r²SCAN+rVV10 predicts that Tl2PuO2Cl4 (space group C2/m, monoclinic) has an effective hole mass along a direction 8° from the a axis of 1.2 m0, an effective mass of holes at 8° to the ab-plane normal of 2.4 m0 and a hole effective mass along the b axis of 4.1 m0.
r2SCAN meta-GGA gives Y2CuZn (space group Fm-3m, cubic) a Fermi-level density of states of 0.72 per eV per atom.
r2SCAN meta-GGA gives Ti8C5O3 (space group R-3m, rhombohedral) a Re(ε) at 633 nm of -1.2 and an imaginary part of the dielectric function at 633 nm of 9.8.
r2SCAN meta-GGA predicts that Ti4TaC4 (space group I4/m) has a lightness in the CIE L*a*b* color space of 77, a CIELAB a* of 2, a b* (CIELAB color) of 8 and a metric chroma C*ab of 8.
r²SCAN shifted to the HSE06 gap predicts that K5PuO6 (space group C2/m, monoclinic) has a refractive index for 589 nm light polarised at an angle of 16° to the a-axis of 1.92, an index of refraction along b at a wavelength of 589 nm of 1.93 and a refractive index at 589 nm at 37° to the c axis of 1.95.
r2SCAN meta-GGA predicts that Ir-193 Mossbauer data on Ti3IrC (space group Imma, orthorhombic) has an Ir Mössbauer shift δ (w.r.t. Ir metal) of 2.07 mm/s.
r2SCAN meta-GGA gives Ca2ScS3 (space group P-3m1, trigonal) an ε2 at 3 eV excluding the intraband (Drude) term of 0.75 and an ε2 at 5 eV excluding the intraband (Drude) term of 5.7.
r²SCAN+rVV10 predicts that K2NaAlAs2 (space group Ibam) has a Vzz(K) of -1.34 ×10²¹ V/m², a potassium electric field gradient (EFG) asymmetry parameter of 0.38, an abs(CQ) for K of 1.96 MHz, a highest ν_NQR(K) of 1.00 MHz, a Vzz(Na) of 1.05 ×10²¹ V/m² and a sodium electric field gradient (EFG) asymmetry parameter of 0.66.
r²SCAN+rVV10 shifted to the HSE06 gap gives Sn(BF4)F (space group Cc, monoclinic) a long-wavelength refractive index of 1.58, an electronic part of the relative permittivity (εel) of 2.49, a refractive index n (λ = 589 nm) of 1.60, a Δn(λ → ∞) of 0.025, a birefringence at a wavelength of 589 nm of 0.029 and an Abbe no. of 36.
r2SCAN meta-GGA predicts that Ag3SeO3F3 (space group R3) has a NN Se–O separation of 1.69 angstrom, a NN Se–F separation of 2.04 angstrom, a NN Ag–O separation of 2.32 angstrom and a NN Ag–F separation of 2.37 angstrom.
r²SCAN+SOC gives FeCoB2 (space group Pmn21) a spin-only saturation magnetization μ₀M_s of 0.49 T.
r2SCAN meta-GGA predicts that LaPt2Al2 (space group P4/nmm, tetragonal) has a reflectivity (450 nm) of 49 %, a reflectivity (550 nm) of 51 %, a reflectivity (633 nm) of 61 % and a reflectivity (650 nm) of 62 %.
r2SCAN meta-GGA gives Sc4RhPd2 (space group R-3m, rhombohedral) a Fermi-level density of states of 0.43 per eV per atom.
r²SCAN+rVV10 shifted to the HSE06 gap predicts that RaCl2 (space group Fm-3m, cubic) has a long-wavelength refractive index of 1.69, an electronic part of the relative permittivity (εel) of 2.86, a refractive index n (λ = 589 nm) of 1.71, an Abbe no. of 49, a direct absorption onset at α = 1 μm⁻¹ of 6.59 eV and a computed energy difference ΔE (absorption onset minus band gap) of 0.07 eV.
r2SCAN meta-GGA gives YPdPt2Si2 (space group P-3m1, trigonal) a Vzz(Si) of 4.24 ×10²¹ V/m² and a silicon electric field gradient (EFG) asymmetry parameter of 0.00.
r2SCAN meta-GGA gives Ra2ZnReO6 (space group Fm-3m, cubic) a partial DOS of Ra 6d states at EF per eV and Ra atom of 0.086, a partial DOS of Zn 3d states at EF per eV and Zn atom of 0.006, a partial DOS of Re 5d states at EF per eV and Re atom of 2.10 and a partial DOS of O 2p states at EF per eV and O atom of 0.25.
r2SCAN meta-GGA gives HfNbGe2Sb2 (space group P4mm, tetragonal) a plasma frequency ωp of 3.14 eV, a Fermi velocity vF (rms) of 5.26 ×10⁵ m/s, a ρλ of 27.9 ×10⁻¹⁶ Ω m², a lowest plasma frequency ωp of 1.70 eV, a maximum plasma energy ħω_p of 3.65 eV and a ρλ product along the best axis of 21.1 ×10⁻¹⁶ Ω m².
r²SCAN+SOC predicts that Rb2NaBiCl6 (space group P21/c, monoclinic) has a VB spin splitting of 0.00 meV, a k-linear spin-splitting coefficient of the valence band of 0.00 eV Å, a conduction-band spin splitting Δc of 0.00 meV and a coefficient α of the linear-in-k spin splitting in the conduction band of 0.00 eV Å.
r2SCAN meta-GGA predicts that Ti3WMn2 (space group P4/mmm, tetragonal) has an average volume per atom of 15.5 Å³/atom.
r²SCAN+rVV10 shifted to the HSE06 gap gives PdO2 (space group R-3m, rhombohedral) a direct absorption onset at α = 1 μm⁻¹ of 3.14 eV, a computed energy difference ΔE (absorption onset minus band gap) of 0.41 eV, a direct absorption onset at α = 10 μm⁻¹ of 3.29 eV, an absorption coefficient at 589 nm from direct transitions of 0.00 per μm and a theoretical maximum power conversion efficiency of a 0.5 μm thick solar cell from direct absorption of 2.7 %.
r2SCAN meta-GGA gives ZrCrAl4 (space group Pmma, orthorhombic) a Vzz(Zr) of 5.73 ×10²¹ V/m², a zirconium electric field gradient (EFG) asymmetry parameter of 0.93, an abs(CQ) for Zr of 24.4 MHz, a highest ν_NQR(Zr) of 6.52 MHz, a Vzz(Cr) of 0.36 ×10²¹ V/m² and a chromium electric field gradient (EFG) asymmetry parameter of 0.62.
r2SCAN meta-GGA gives Y4GaSn (space group C2/c, monoclinic) a magnitude of the spin contribution to the yttrium magnetic moment in the presence of SOC of 0.20 μB and a total spin mag. moment incl. SO coupling of 1.94 μB per formula unit.
r2SCAN meta-GGA predicts that Mn2CrSe4 (space group P-1, triclinic) has a NN Mn–Se separation of 2.49 angstrom and a NN Cr–Se separation of 2.53 angstrom.
r2SCAN meta-GGA predicts that Sc3Cu2Al4 (space group C2/m) has a plasma frequency ωp of 3.83 eV, a Fermi velocity vF (rms) of 3.96 ×10⁵ m/s, a ρλ of 14.4 ×10⁻¹⁶ Ω m², a lowest plasma frequency ωp of 3.28 eV, a maximum plasma energy ħω_p of 4.33 eV and a ρλ product along the best axis of 11.7 ×10⁻¹⁶ Ω m².